DFT results

Within DFT (r2SCAN), MgPtO$_{2}$(OH)$_{2}$ (P6$_{3}$/m) is found to have an atomic volume of 11.9 Å³/atom.

OsIr$_{3}$Al$_{5}$ (I4mm) was studied in DFT (r2SCAN), where its atomic volume equals 13.6 Å³/atom.

Within DFT (r2SCAN), Ba4CuNiTi2O12 (Cm) is found to have an atomic volume of 13.1 Å³/atom.

Within DFT (r2SCAN), Y$_{2}$Si(AsF$_{6}$)$_{4}$F$_{6}$ (C2/m) is found to have an atomic volume of 13.2 Å³/atom.